First-principles data

| Crystal | Symmetry | Functional | Result |
|---|---|---|---|
| BaSrZr2O6 | R3m | LDA | density 5.954 g/cm³; mean distance to the nearest neighbour 2.182 Å; lattice constant a 5.825 Å; lattice constant c 14.34 Å; mean distance from the Zr site to its 6 nearest neighbours 2.065 Å |
| VHf2NbO8 | Cmm2 | PBEsol | volume 11.6 Å³ per atom |